We ran ωB97M-V//ωB97X-D3(BJ) on gaseous OsBr3 (name: osmium tribromide) (remark: not checked against measurements) and found that its VIE is 9.05 eV, its AIE is 8.61 eV, its EA (vertical) is 2.81 eV, its adiabatic electron affinity is 3.24 eV and its E(neutral) − E(anion) at the anion's equilibrium geometry is 3.82 eV.
When B₂Cu₅Pd₅ in F4̄3m (after r2SCAN structural relaxation) is calculated with r2SCAN + Boltzmann transport with a constant mean free path (remark: not checked against measurements), the Δρ⊥/ρ0 (orbital, averaged over three axes, Bλ = 100 T·nm) is 5.1 %, the Δρ⊥/ρ0 (orbital, averaged over three axes, Bλ = 1000 T·nm) is 81 %, the orbital Δρ/ρ (B ∥ I, three-axis average, Bℓ = 100 T nm) is 1.1 % and the orbital Δρ/ρ (B ∥ I, three-axis average, Bℓ = 1000 T nm) is 13 %.
We ran r2SCAN on wurtzite GaN with Ca on 8.33% of the cation sites and Ti on 8.33% of the cation sites ((0001) film at -2% biaxial strain, one quasi-random Ga40Ca4Ti4N48 cell, single domain) (remark: not checked against measurements) and found that its C11 is 327 GPa, its C12 is 153 GPa, its C13 is 112 GPa, its C33 is 338 GPa and its C44 is 74 GPa.
We ran B3LYP-D4/C-PCM with 12 explicit outer waters on the water-solvated [Co(C₃H₅NO₂S)(H₂O)₃] complex (octahedral, quartet, ligand bound by 1 amine N, 1 carboxyl O and 1 thiol S; ligand, in any protonation state: L-cysteinate) and found that its average Co–N(amine) bond length is 2.140 Å, its mean Co–O_carboxyl distance is 2.204 Å, its mean bond length from Co to the ligand's thiol S is 2.445 Å, its ⟨r(Co–OH2)⟩ is 2.174 Å, its number of H-bonds donated to outer-shell waters is 7 and its number of H-bonds accepted by the solute from the outer waters is 7.
We ran LC-ωPBE-D3(BJ)/SMD//B3LYP-D4 on the conversion of CH₃C(O)OOH and Si(GeH₃)(OSiH₃)₃ to CH₃COOH and Si(OGeH₃)(OSiH₃)₃ in an aqueous medium (1 mol dm⁻³ in pure water, undissociated forms, no explicit solvent) (remark: checked against only a few measurements) and found that its Gibbs free energy of reaction at 25 °C is -471.8 kJ mol⁻¹.
When an ordered monolayer of the sulfonic acid C6H6O3S (R-SO3H → RSO3* + H*, R = phenyl, H* on a surface anion) on bare α-Al2O3(0001) (5.11 molecules per nm², 2 per cell) is calculated with rev-vdW-DF2 (remark: this kind of calculation missed its lab check; includes a rearrangement of the surface), the height of the monolayer's topmost atom above that of the uncoated surface, excluding hydrogen atoms is 7.1 Å.
When the gas-phase dissociative electron attachment e⁻ + SiMe(OMe) → SiMe⁻ + OCH3 is calculated with ωB97M-V//ωB97X-D3(BJ) (remark: not checked against measurements), the thermodynamic threshold energy at 0 K is 4.04 eV.
When the initial uptake of tris(dimethylamino)silane after the inhibitor (dimethylamino)trimethylsilane (100 Pa; a full layer wherever it stays) on bare Cu(111) vs. a-SiO₂ (4.1 OH/nm²) (precursor partial pressure 10 Pa) is calculated with transition-state theory on r2SCAN+rVV10 (no better than guessing on published processes) (remark: this method missed its lab check on sticking probabilities; first steps on ideal surfaces, not a film's selectivity; one patch of a glass that a learned potential made; the slab has a lower form; this approach missed its lab check on selectivity; uptake on Cu(111) may be too high; uptake on SiO2 is rough), the log10[uptake rate on Cu(111) / uptake rate on SiO₂] at 150 °C is 27.5 and the log10[uptake rate on Cu(111) / uptake rate on SiO₂] at 250 °C is 23.7.
We ran r2SCAN+rVV10 on the reaction Ru(C6H6)(chd) → Ru(C6H6)* + chd (Ru(C6H6)(chd) = (benzene)(1,3-cyclohexadiene)ruthenium) at a full inhibitor layer of acetylacetone (enol) (bound by Hacac + NH2* → C5H7O2* + NH3; 3.4 per nm²), less one molecule per cell, on amorphous Si₃N₄ with 4.3 NH₂ and 4.3 NH per 100 Å² of surface (surface cell area 1.16 nm²) (remark: not checked against measurements; from a constrained structure, not a true saddle; its edge-sharing tetrahedra may be unusually reactive; one patch of a glass that a learned potential made; the slab has a lower form; the true top may be higher) and found that its ΔE‡ relative to the separated reactants is 2.92 eV, its Ea from the adsorbed state is 3.61 eV and its change in transition-state energy on inhibition, inhibited minus uninhibited, most favourable site on each surface is 1.10 eV.
When the initial uptake of MoCl5 after the inhibitor butanethiol (100 Pa; a full layer wherever it stays) on native molybdenum oxide, modeled as amorphous MoO₃ with 4.1 OH groups per nm², compared with amorphous SiO₂ with 4.1 OH groups per nm² (precursor partial pressure 10 Pa) is calculated with transition-state theory on HSE06-D3(BJ)//r2SCAN+rVV10 (no better than guessing on published processes) (remark: r2SCAN+rVV10 missed its lab check on sticking probabilities; first steps on ideal surfaces, not a film's selectivity; one patch of a glass that a learned potential made; the limits are for a further step that takes 1 s or no time; the slab has a lower form; this approach missed its lab check on selectivity; uptake on SiO2 may be too low; uptake on oxidised Mo is rough), the lower end of the estimated range of log10 of the oxidised Mo versus SiO₂ uptake-rate ratio at 250 °C is -17.0, the lower end of the estimated range of log10 of the oxidised Mo versus SiO₂ uptake-rate ratio at 400 °C is -16.3, the log10 of the oxidized-Mo/SiO₂ uptake rate ratio, upper limit, at 250 °C is -3.9 and the log10 of the oxidized-Mo/SiO₂ uptake rate ratio, upper limit, at 400 °C is -3.1.
When an O atom (bonded to 3 In and 1 Zn at 2.04 to 2.20 Å) in amorphous In-Ga-Zn oxide (In:Ga:Zn = 4:2:3) (defect-free, quenched sample 1) is calculated with HSE06 on r2SCAN geometries (remark: such values missed their lab check; a learned potential made the glass; the sign means little, as η is near 1), the ¹⁷O NMR quadrupolar coupling parameter C_Q is 2.45 MHz.
We ran rev-vdW-DF2 on gaseous Ta(C19H33N3)(NMe2)3 (C19H33N3 has SMILES C1CCC(N=C([N-]C2CCCCC2)[N-]C2CCCCC2)CC1) (from the crystal with space group P-1, 2 formula units per primitive cell) and found that its permanent dipole moment is 4.56 D and its mean Ta–N bond distance is 2.032 Å.
When Si–O bond cleavage in SiF₃-OB(OH)₃⁻ (borosilicate glass cluster model) by HF in aqueous solution (plus 3 explicit H2O, etchant conc. 1 M, proceeding associatively) is calculated with ωB97M-V/SMD//B3LYP-D4 (remark: this method missed its lab check; the change with temperature is unreliable), the maximum Gibbs energy rise from the reactants or any minimum to a later transition state at 80 °C is 29.0 kJ mol⁻¹ and the log₁₀(k_TST/s⁻¹) per bond (80 °C, [etchant] = 1 M) is 8.6.
We ran r2SCAN-D4//ωB97X-D3(BJ) on the gas-phase dissociative electron attachment e⁻ + Sb(SH)2 → Sb(SH) + SH⁻ (remark: not checked against measurements) and found that its thermodynamic threshold energy at 0 K is 0.24 eV.
We ran PBEsol + dilute-defect thermodynamics with r2SCAN vibrations on Al on Mo's site in Al5Mo in R-3c (remark: not checked against measurements) and found that its log10 of the equilibrium defect site fraction (per lattice site) at 400 °C, on-stoichiometry is -7.1, its log10 of the equilibrium defect concentration per lattice site at 400 °C with 0.2 at.% excess Al is -2.7 and its log10 of the equilibrium defect concentration per lattice site at 400 °C with 0.2 at.% excess Mo is -19.0.
We ran a collision-limit estimate on PBE0-D3(BJ) on the gas-phase reaction InCp → In + Cp (remark: not checked against measurements; spin-orbit coupling is treated only roughly) and found that its common logarithm of an upper bound on the high-pressure-limit rate constant in s⁻¹ at 200 °C is -16.2, its common logarithm of an upper bound on the high-pressure-limit rate constant in s⁻¹ at 300 °C is -10.4 and its common logarithm of an upper bound on the high-pressure-limit rate constant in s⁻¹ at 400 °C is -6.3.
When the reactant complex of the gas-phase oxidative addition NbCp(CO)3 + HCl → NbHCpCl(CO)3 (calculated as a singlet) is calculated with ωB97X-D3(BJ), the scissile Cl–H bond distance is 1.29 Å, the Mayer bond order for the chlorine–hydrogen bond that undergoes cleavage in the reaction is 0.94, the niobium–chlorine distance for the bond that the reaction forms is 2.67 Å, the Nb-Cl Mayer bond order (bond formed by the reaction) is 0.40, the niobium–hydrogen distance for the bond that the reaction forms is 3.28 Å and the Nb-H Mayer bond order (bond formed by the reaction) is 0.00.
When the aqueous reaction CH3COOH + Ga(OH)2(PH2)(H2O) → Ga(OH)2(OC(O)(CH3))(H2O) + PH3 (1 mol dm⁻³ in pure water, undissociated forms, no explicit solvent) is calculated with ωB97M-V/C-PCM//B3LYP-D4 (remark: checked against only a few measurements), the Gibbs free energy of reaction at 25 °C is -39.4 kJ mol⁻¹.
We ran ωB97X-D3(BJ) on gaseous Cu(OMe)2⁻ (singlet, anion of: dimethoxocopper) and found that its zero-point vibrational energy is 2.183 eV.
When ordinary Al–O bond in the vicinity of the interface of amorphous Al₂O₃ on amorphous InGa₃Zn₂O₈ (0.8 Å into the amorphous Al2O3 from interface 2, total charge 0, reaction: Al-O + H2 → Al-H + H-O) is calculated with r2SCAN+rVV10 (remark: one path at one site in one model; not checked against measurements), the forward barrier height is 0.28 eV, the reverse energy barrier is 0.14 eV and the reaction energy (negative = exothermic) is 0.13 eV.
When aqueous-phase [Ni(C₄H₄NO₂)(H₂O)₅]+ (octahedral, triplet, ligand bound by 1 amide N; ligand, in any protonation state: succinimidate) is calculated with B3LYP-D4/C-PCM with 12 explicit outer waters, the mean bond length from Ni to the ligand's amide N is 2.106 Å, the ⟨r(Ni–OH2)⟩ is 2.116 Å, the number of H-bonds donated to outer-shell waters is 8 and the number of H-bonds accepted by the solute from the outer waters is 6.
We ran r2SCAN-D4//PBE0-D3(BJ) on the gas-phase reaction Zn(hmds)2 → Zn(hmds) + hmds (hmds: bis(trimethylsilyl)amido) (remark: not checked against measurements) and found that its ΔH_diss(298 K) of the bond is 382.3 kJ mol⁻¹.
We ran B3LYP-D4/C-PCM with no outer waters on aqueous [Zr(H3SiO4)(OH)4(H2O)]⁻ (distorted octahedral, singlet, ligand bound by 1 O, protonated at O ×3; ligand, in any protonation state: silicate) and found that its highest harmonic frequency is 3845 1/cm.
When the reaction Mo(PhEt)2* → Mo(cyclo[C(CHCH3)CHCHCHCHCH])(PhEt)* + H* on Mo(110) precovered with 9.1 O per nm² (1.75 nm² cell, PhEt: ethylbenzene) is calculated with optB88-vdW//rev-vdW-DF2 (remark: the same calculation in rev-vdW-DF2 missed its lab check on clean surfaces' barriers; it binds differently on the clean surface; the clean surface's cell may differ in width), the ΔETS relative to the clean surface (gas-phase reference for both) is 0.68 eV.